Relaxed structures from a DFT study of CH3 adsorbed on Co/Si-terminated CoSi(100) precovered with 1.9 (Cp) per nm²

They can include metastable forms and reference structures, such as a clean host or a free molecule. Learned potentials proposed many of the starting structures, and made any amorphous part.

A slab (C16Co64H18Si64), relaxed in rev-vdW-DF2 with the first 64 atoms held:
162
Lattice="12.4992 0 0 0 12.4992 0 0 0 22.5" pbc="T T F"
Co 0 2.219 6
Co 6.25 2.219 6
Co 3.125 5.344 6
Co 9.374 5.344 6
Co 0 8.469 6
Co 6.25 8.469 6
Co 3.125 11.594 6
Co 9.374 11.594 6
Si 0.983 0 6.055
Si 7.232 0 6.055
Si 4.107 3.125 6.055
Si 10.357 3.125 6.055
Si 0.983 6.25 6.055
Si 7.232 6.25 6.055
Si 4.107 9.374 6.055
Si 10.357 9.374 6.055
Si 4.687 0.58 6.874
Si 10.937 0.58 6.874
Co 2.468 1.562 6.929
Co 8.718 1.562 6.929
Si 1.562 3.704 6.874
Si 7.812 3.704 6.874
Co 5.593 4.687 6.929
Co 11.842 4.687 6.929
Si 4.687 6.829 6.874
Si 10.937 6.829 6.874
Co 2.468 7.812 6.929
Co 8.718 7.812 6.929
Si 1.562 9.954 6.874
Si 7.812 9.954 6.874
Co 5.593 10.937 6.929
Co 11.842 10.937 6.929
Co 4.687 2.468 8.21
Co 10.937 2.468 8.21
Co 1.562 5.593 8.21
Co 7.812 5.593 8.21
Co 4.687 8.718 8.21
Co 10.937 8.718 8.21
Co 1.562 11.842 8.21
Co 7.812 11.842 8.21
Si 0.58 1.562 8.264
Si 6.829 1.562 8.264
Si 3.704 4.687 8.264
Si 9.954 4.687 8.264
Si 0.58 7.812 8.264
Si 6.829 7.812 8.264
Si 3.704 10.937 8.264
Si 9.954 10.937 8.264
Co 5.344 0 9.139
Co 11.594 0 9.139
Si 3.125 0.983 9.084
Si 9.374 0.983 9.084
Co 2.219 3.125 9.139
Co 8.469 3.125 9.139
Si 0 4.107 9.084
Si 6.25 4.107 9.084
Co 5.344 6.25 9.139
Co 11.594 6.25 9.139
Si 3.125 7.232 9.084
Si 9.374 7.232 9.084
Co 2.219 9.374 9.139
Co 8.469 9.374 9.139
Si 0 10.357 9.084
Si 6.25 10.357 9.084
Co 0.013 2.225 10.421
Co 6.259 2.212 10.418
Co 3.141 5.348 10.427
Co 9.39 5.346 10.417
Co 0.015 8.476 10.42
Co 6.267 8.48 10.414
Co 3.145 11.594 10.421
Co 9.397 11.601 10.419
Si 0.987 0 10.486
Si 7.234 0.009 10.489
Si 4.104 3.111 10.493
Si 10.357 3.115 10.492
Si 0.988 6.255 10.489
Si 7.233 6.251 10.492
Si 4.109 9.373 10.491
Si 10.361 9.371 10.489
Si 4.699 0.551 11.347
Si 10.954 0.555 11.349
Co 2.472 1.525 11.32
Co 8.724 1.532 11.321
Si 1.572 3.699 11.286
Si 7.81 3.699 11.279
Co 5.607 4.652 11.3
Co 11.847 4.68 11.334
Si 4.702 6.811 11.3
Si 10.949 6.802 11.341
Co 8.728 7.777 11.313
Si 1.589 9.931 11.314
Si 7.826 9.953 11.28
Co 5.606 10.935 11.339
Co 11.857 10.931 11.339
Co 2.49 7.77 11.354
Co 4.7 2.446 12.588
Co 10.949 2.447 12.589
Co 1.615 5.614 12.596
Co 7.872 5.623 12.6
Co 4.731 8.714 12.579
Co 10.953 8.699 12.581
Co 1.614 11.862 12.589
Co 7.875 11.875 12.592
Si 9.982 4.677 12.822
Si 0.568 7.763 12.801
Si 6.863 7.804 12.849
Si 3.715 10.914 12.826
Si 9.991 10.939 12.83
Si 0.586 1.516 12.862
Si 6.83 1.525 12.859
Si 3.736 4.682 12.882
Co 2.206 3.092 13.349
Co 8.44 3.108 13.346
Co 8.475 9.352 13.343
Si 0.105 4.005 13.44
Si 6.338 4.044 13.436
Co 5.377 6.18 13.381
Co 2.208 9.302 13.432
Si 6.378 10.27 13.441
Si 0.108 10.254 13.45
Si 3.159 0.955 13.582
Si 9.411 0.972 13.586
Co 11.646 6.096 13.561
Si 3.264 7.169 13.575
Si 9.425 7.21 13.576
Co 5.392 12.34 13.556
Co 11.657 12.345 13.562
H 2.302 9.02 15.231
C 2.755 7.958 15.266
C 10.643 5.921 15.436
C 4.418 12.187 15.442
C 10.687 12.18 15.435
C 3.338 0.722 15.572
C 9.59 0.696 15.575
H 10.46 4.858 15.587
C 9.55 6.938 15.57
H 4.22 11.13 15.617
H 10.508 11.119 15.611
C 5.659 0.337 15.67
C 11.919 0.349 15.668
C 11.874 6.582 15.687
H 2.016 7.365 15.819
H 0.309 6.068 15.911
H 3.672 8.082 15.859
H 0.357 12.341 15.893
H 6.59 12.317 15.893
H 2.378 0.436 16.014
H 8.631 0.39 16.007
H 8.57 6.636 15.957
C 5.383 1.709 16.062
C 11.618 1.71 16.081
C 4.033 1.924 16.056
C 10.264 1.899 16.084
C 11.575 7.943 16.097
C 10.22 8.135 16.087
H 6.146 2.451 16.293
H 12.369 2.461 16.33
H 9.743 2.829 16.313
H 3.537 2.876 16.251
H 9.701 9.068 16.311
H 12.324 8.692 16.355

A slab (C16Co64H18Si64), relaxed in rev-vdW-DF2 with the first 64 atoms held:
162
Lattice="12.4992 0 0 0 12.4992 0 0 0 22.5" pbc="T T F"
Co 0 2.219 6
Co 6.25 2.219 6
Co 3.125 5.344 6
Co 9.374 5.344 6
Co 0 8.469 6
Co 6.25 8.469 6
Co 3.125 11.594 6
Co 9.374 11.594 6
Si 0.983 0 6.055
Si 7.232 0 6.055
Si 4.107 3.125 6.055
Si 10.357 3.125 6.055
Si 0.983 6.25 6.055
Si 7.232 6.25 6.055
Si 4.107 9.374 6.055
Si 10.357 9.374 6.055
Si 4.687 0.58 6.874
Si 10.937 0.58 6.874
Co 2.468 1.562 6.929
Co 8.718 1.562 6.929
Si 1.562 3.704 6.874
Si 7.812 3.704 6.874
Co 5.593 4.687 6.929
Co 11.842 4.687 6.929
Si 4.687 6.829 6.874
Si 10.937 6.829 6.874
Co 2.468 7.812 6.929
Co 8.718 7.812 6.929
Si 1.562 9.954 6.874
Si 7.812 9.954 6.874
Co 5.593 10.937 6.929
Co 11.842 10.937 6.929
Co 4.687 2.468 8.21
Co 10.937 2.468 8.21
Co 1.562 5.593 8.21
Co 7.812 5.593 8.21
Co 4.687 8.718 8.21
Co 10.937 8.718 8.21
Co 1.562 11.842 8.21
Co 7.812 11.842 8.21
Si 0.58 1.562 8.264
Si 6.829 1.562 8.264
Si 3.704 4.687 8.264
Si 9.954 4.687 8.264
Si 0.58 7.812 8.264
Si 6.829 7.812 8.264
Si 3.704 10.937 8.264
Si 9.954 10.937 8.264
Co 5.344 0 9.139
Co 11.594 0 9.139
Si 3.125 0.983 9.084
Si 9.374 0.983 9.084
Co 2.219 3.125 9.139
Co 8.469 3.125 9.139
Si 0 4.107 9.084
Si 6.25 4.107 9.084
Co 5.344 6.25 9.139
Co 11.594 6.25 9.139
Si 3.125 7.232 9.084
Si 9.374 7.232 9.084
Co 2.219 9.374 9.139
Co 8.469 9.374 9.139
Si 0 10.357 9.084
Si 6.25 10.357 9.084
Co 0.012 2.223 10.42
Co 6.262 2.222 10.423
Co 3.137 5.339 10.419
Co 9.393 5.347 10.407
Co 0.014 8.479 10.419
Co 6.263 8.475 10.422
Co 3.146 11.599 10.418
Co 9.398 11.599 10.42
Si 0.985 0.002 10.49
Si 7.234 0.009 10.489
Si 4.112 3.112 10.498
Si 10.354 3.115 10.492
Si 7.23 6.245 10.49
Si 0.98 6.257 10.483
Si 4.114 9.374 10.487
Si 10.361 9.367 10.493
Si 10.955 0.551 11.349
Co 2.474 1.523 11.322
Co 8.724 1.526 11.322
Si 1.566 3.693 11.282
Si 7.811 3.692 11.286
Co 11.841 4.675 11.333
Si 4.704 6.818 11.317
Si 10.951 6.8 11.343
Co 2.483 7.782 11.294
Co 8.727 7.774 11.314
Si 1.577 9.937 11.294
Si 7.83 9.951 11.279
Co 5.61 10.935 11.332
Co 11.857 10.927 11.344
Si 4.705 0.553 11.354
Co 5.612 4.655 11.359
Co 4.703 2.44 12.591
Co 10.953 2.443 12.584
Co 1.605 5.623 12.585
Co 7.86 5.609 12.577
Co 10.955 8.691 12.584
Co 4.726 8.752 12.6
Co 1.626 11.847 12.592
Co 7.879 11.874 12.59
Si 3.72 4.666 12.787
Si 9.972 4.685 12.827
Si 6.851 7.785 12.837
Si 3.733 10.931 12.821
Si 9.991 10.928 12.831
Si 0.59 1.516 12.859
Si 6.823 1.549 12.891
Si 0.592 7.772 12.868
Co 8.461 3.101 13.34
Co 8.473 9.338 13.344
Co 2.204 3.097 13.351
Si 0.104 4.006 13.438
Co 5.319 6.21 13.447
Co 2.224 9.31 13.387
Si 6.388 10.271 13.436
Co 11.649 6.103 13.547
Si 3.21 7.205 13.451
Si 0.119 10.248 13.458
Si 3.169 0.968 13.599
Si 9.409 0.968 13.576
Si 6.357 4.055 13.585
Si 9.418 7.186 13.575
Co 5.407 12.328 13.571
Co 11.657 12.343 13.563
H 5.438 5.974 15.234
C 5.806 4.881 15.259
C 10.715 5.949 15.444
C 4.399 12.078 15.423
C 10.678 12.182 15.438
C 3.326 0.617 15.577
C 9.569 0.685 15.564
H 10.581 4.883 15.625
C 9.58 6.922 15.574
H 4.19 11.017 15.562
H 10.513 11.12 15.615
C 5.643 0.207 15.698
C 11.899 0.369 15.676
C 11.92 6.67 15.664
H 5.001 4.332 15.76
H 6.696 4.941 15.903
H 0.391 6.217 15.867
H 6.564 12.17 15.924
H 0.343 12.376 15.905
H 2.358 0.32 15.992
H 8.606 0.37 15.979
H 8.619 6.588 15.98
C 5.371 1.561 16.144
C 11.579 1.728 16.078
C 4.023 1.788 16.129
C 10.222 1.899 16.072
C 11.565 8.021 16.062
C 10.203 8.154 16.07
H 12.319 2.49 16.327
H 9.687 2.825 16.29
H 12.287 8.801 16.302
H 9.644 9.064 16.293
H 6.141 2.281 16.42
H 3.522 2.728 16.362

A slab (C16Co64H18Si64), relaxed in rev-vdW-DF2 with the first 64 atoms held:
162
Lattice="12.4992 0 0 0 12.4992 0 0 0 22.5" pbc="T T F"
Co 0 2.219 6
Co 6.25 2.219 6
Co 3.125 5.344 6
Co 9.374 5.344 6
Co 0 8.469 6
Co 6.25 8.469 6
Co 3.125 11.594 6
Co 9.374 11.594 6
Si 0.983 0 6.055
Si 7.232 0 6.055
Si 4.107 3.125 6.055
Si 10.357 3.125 6.055
Si 0.983 6.25 6.055
Si 7.232 6.25 6.055
Si 4.107 9.374 6.055
Si 10.357 9.374 6.055
Si 4.687 0.58 6.874
Si 10.937 0.58 6.874
Co 2.468 1.562 6.929
Co 8.718 1.562 6.929
Si 1.562 3.704 6.874
Si 7.812 3.704 6.874
Co 5.593 4.687 6.929
Co 11.842 4.687 6.929
Si 4.687 6.829 6.874
Si 10.937 6.829 6.874
Co 2.468 7.812 6.929
Co 8.718 7.812 6.929
Si 1.562 9.954 6.874
Si 7.812 9.954 6.874
Co 5.593 10.937 6.929
Co 11.842 10.937 6.929
Co 4.687 2.468 8.21
Co 10.937 2.468 8.21
Co 1.562 5.593 8.21
Co 7.812 5.593 8.21
Co 4.687 8.718 8.21
Co 10.937 8.718 8.21
Co 1.562 11.842 8.21
Co 7.812 11.842 8.21
Si 0.58 1.562 8.264
Si 6.829 1.562 8.264
Si 3.704 4.687 8.264
Si 9.954 4.687 8.264
Si 0.58 7.812 8.264
Si 6.829 7.812 8.264
Si 3.704 10.937 8.264
Si 9.954 10.937 8.264
Co 5.344 0 9.139
Co 11.594 0 9.139
Si 3.125 0.983 9.084
Si 9.374 0.983 9.084
Co 2.219 3.125 9.139
Co 8.469 3.125 9.139
Si 0 4.107 9.084
Si 6.25 4.107 9.084
Co 5.344 6.25 9.139
Co 11.594 6.25 9.139
Si 3.125 7.232 9.084
Si 9.374 7.232 9.084
Co 2.219 9.374 9.139
Co 8.469 9.374 9.139
Si 0 10.357 9.084
Si 6.25 10.357 9.084
Co 0.01 2.225 10.42
Co 6.261 2.213 10.421
Co 3.144 5.349 10.425
Co 9.389 5.345 10.42
Co 0.013 8.476 10.417
Co 6.266 8.479 10.418
Co 3.147 11.593 10.419
Co 9.394 11.599 10.421
Si 7.234 0.009 10.487
Si 4.104 3.109 10.492
Si 10.356 3.119 10.495
Si 0.988 6.252 10.483
Si 7.233 6.251 10.492
Si 4.108 9.37 10.495
Si 10.36 9.375 10.487
Si 0.987 12.496 10.481
Si 4.701 0.552 11.346
Si 10.946 0.563 11.336
Co 2.474 1.524 11.317
Co 8.726 1.531 11.328
Si 1.571 3.698 11.284
Si 7.816 3.692 11.287
Co 5.601 4.65 11.3
Co 11.845 4.685 11.325
Si 4.705 6.81 11.302
Si 10.941 6.809 11.333
Co 8.729 7.778 11.321
Si 1.587 9.932 11.309
Si 7.826 9.945 11.288
Co 5.596 10.933 11.343
Co 11.856 10.939 11.328
Co 2.493 7.768 11.354
Co 4.697 2.447 12.59
Co 10.951 2.454 12.598
Co 1.614 5.61 12.587
Co 7.863 5.611 12.592
Co 4.727 8.711 12.593
Co 10.955 8.713 12.582
Co 1.613 11.859 12.584
Co 7.861 11.864 12.58
Si 0.591 1.516 12.824
Si 9.98 4.686 12.836
Si 0.57 7.763 12.762
Si 3.71 10.908 12.834
Si 9.985 10.948 12.827
Si 6.832 1.523 12.86
Si 3.728 4.681 12.879
Si 6.863 7.799 12.855
Co 2.193 3.093 13.355
Co 8.45 3.094 13.368
Si 0.091 4.023 13.429
Si 6.337 4.04 13.431
Co 5.373 6.177 13.386
Co 2.188 9.307 13.434
Co 8.477 9.346 13.365
Si 0.091 10.275 13.436
Si 6.37 10.275 13.445
Si 3.151 0.944 13.569
Si 9.419 0.944 13.617
Co 11.632 6.135 13.553
Si 3.255 7.164 13.578
Si 9.436 7.199 13.601
Co 5.382 12.355 13.559
Co 11.64 12.388 13.555
H 2.22 8.948 15.243
C 2.656 7.881 15.269
C 11.134 0.629 15.433
C 11.125 6.869 15.442
C 4.415 12.217 15.455
C 9.629 0.64 15.589
C 3.286 0.698 15.567
H 11.731 1.528 15.59
C 9.622 6.952 15.576
H 11.764 7.738 15.601
H 4.271 11.153 15.643
C 5.619 0.437 15.677
C 11.507 5.523 15.686
H 1.873 7.268 15.737
C 11.592 11.802 15.666
H 3.528 7.971 15.934
H 6.585 12.483 15.889
H 2.32 0.371 15.968
C 3.91 1.936 16.045
H 0.013 5.223 15.985
C 9.22 5.611 16.024
H 0.114 11.556 15.96
C 9.309 11.773 16.039
H 9.174 1.475 16.141
C 5.272 1.794 16.051
C 10.302 4.781 16.055
H 9.191 7.819 16.096
C 10.432 11.002 16.058
H 3.363 2.862 16.233
H 8.186 5.318 16.201
H 8.302 11.411 16.244
H 5.995 2.579 16.273
H 10.285 3.716 16.288
H 10.47 9.938 16.296

A slab (C16Co64H18Si64), relaxed in rev-vdW-DF2 with the first 64 atoms held:
162
Lattice="12.4992 0 0 0 12.4992 0 0 0 22.5" pbc="T T F"
Co 0 2.219 6
Co 6.25 2.219 6
Co 3.125 5.344 6
Co 9.374 5.344 6
Co 0 8.469 6
Co 6.25 8.469 6
Co 3.125 11.594 6
Co 9.374 11.594 6
Si 0.983 0 6.055
Si 7.232 0 6.055
Si 4.107 3.125 6.055
Si 10.357 3.125 6.055
Si 0.983 6.25 6.055
Si 7.232 6.25 6.055
Si 4.107 9.374 6.055
Si 10.357 9.374 6.055
Si 4.687 0.58 6.874
Si 10.937 0.58 6.874
Co 2.468 1.562 6.929
Co 8.718 1.562 6.929
Si 1.562 3.704 6.874
Si 7.812 3.704 6.874
Co 5.593 4.687 6.929
Co 11.842 4.687 6.929
Si 4.687 6.829 6.874
Si 10.937 6.829 6.874
Co 2.468 7.812 6.929
Co 8.718 7.812 6.929
Si 1.562 9.954 6.874
Si 7.812 9.954 6.874
Co 5.593 10.937 6.929
Co 11.842 10.937 6.929
Co 4.687 2.468 8.21
Co 10.937 2.468 8.21
Co 1.562 5.593 8.21
Co 7.812 5.593 8.21
Co 4.687 8.718 8.21
Co 10.937 8.718 8.21
Co 1.562 11.842 8.21
Co 7.812 11.842 8.21
Si 0.58 1.562 8.264
Si 6.829 1.562 8.264
Si 3.704 4.687 8.264
Si 9.954 4.687 8.264
Si 0.58 7.812 8.264
Si 6.829 7.812 8.264
Si 3.704 10.937 8.264
Si 9.954 10.937 8.264
Co 5.344 0 9.139
Co 11.594 0 9.139
Si 3.125 0.983 9.084
Si 9.374 0.983 9.084
Co 2.219 3.125 9.139
Co 8.469 3.125 9.139
Si 0 4.107 9.084
Si 6.25 4.107 9.084
Co 5.344 6.25 9.139
Co 11.594 6.25 9.139
Si 3.125 7.232 9.084
Si 9.374 7.232 9.084
Co 2.219 9.374 9.139
Co 8.469 9.374 9.139
Si 0 10.357 9.084
Si 6.25 10.357 9.084
Co 0.016 2.222 10.423
Co 6.267 2.224 10.416
Co 3.135 5.355 10.419
Co 9.39 5.35 10.42
Co 0.019 8.472 10.42
Co 6.271 8.475 10.419
Co 3.136 11.586 10.418
Co 9.387 11.599 10.42
Si 4.107 3.128 10.492
Si 10.36 3.133 10.487
Si 0.981 6.242 10.508
Si 7.236 6.244 10.491
Si 4.109 9.381 10.49
Si 10.359 9.38 10.489
Si 0.98 12.486 10.491
Si 7.232 12.49 10.491
Si 4.689 0.574 11.277
Si 10.945 0.573 11.282
Co 2.483 1.527 11.296
Co 8.718 1.554 11.332
Si 1.567 3.688 11.307
Si 7.83 3.678 11.344
Co 11.865 4.636 11.347
Co 5.603 4.652 11.313
Si 4.7 6.828 11.281
Si 10.952 6.82 11.283
Co 2.481 7.806 11.342
Co 8.731 7.807 11.336
Si 1.578 9.928 11.348
Si 7.829 9.929 11.349
Co 5.601 10.905 11.32
Co 11.849 10.901 11.318
Co 4.754 2.496 12.595
Co 10.981 2.481 12.58
Co 1.598 5.58 12.617
Co 7.832 5.572 12.585
Co 4.752 8.749 12.594
Co 11 8.748 12.595
Co 1.578 11.828 12.584
Co 7.825 11.821 12.589
Si 6.862 1.551 12.824
Si 9.963 4.638 12.838
Si 3.74 4.679 12.847
Si 0.611 7.807 12.839
Si 6.867 7.811 12.83
Si 0.604 1.58 12.864
Si 3.71 10.903 12.857
Si 9.961 10.896 12.861
Co 5.351 6.226 13.342
Co 11.592 6.214 13.33
Co 5.32 12.482 13.344
Co 11.586 12.472 13.343
Si 3.219 0.917 13.43
Si 9.481 0.883 13.44
Co 2.271 3.048 13.368
Si 3.249 7.145 13.449
Si 9.494 7.129 13.438
Co 8.523 2.975 13.559
Si 6.301 4.081 13.574
Co 2.279 9.225 13.559
Co 8.533 9.22 13.557
Si 0.043 10.342 13.583
Si 6.288 10.346 13.586
Si 0.131 4.059 13.656
C 7.538 2.81 15.442
C 1.302 9.075 15.445
C 7.567 9.051 15.434
H 7.378 1.744 15.603
C 6.422 3.803 15.568
C 12.322 4.021 15.554
H 1.101 8.018 15.623
H 7.392 7.99 15.607
C 0.225 10.113 15.574
C 6.467 10.063 15.574
C 8.753 3.499 15.689
C 2.546 9.72 15.671
C 8.796 9.723 15.667
H 9.704 3.019 15.907
H 12.006 3.011 15.86
H 11.559 4.746 15.88
H 3.474 9.197 15.898
H 9.736 9.22 15.889
H 5.447 3.483 15.95
H 5.509 9.754 16.004
H 11.765 9.831 16.019
H 0.772 4.265 16.058
C 8.424 4.855 16.09
C 7.064 5.018 16.08
C 2.274 11.094 16.059
C 8.492 11.084 16.079
C 0.925 11.314 16.053
C 7.137 11.268 16.082
H 0.433 12.268 16.247
H 9.156 5.621 16.344
H 6.523 5.939 16.3
H 3.041 11.834 16.289
H 9.24 11.836 16.329
H 6.613 12.197 16.311
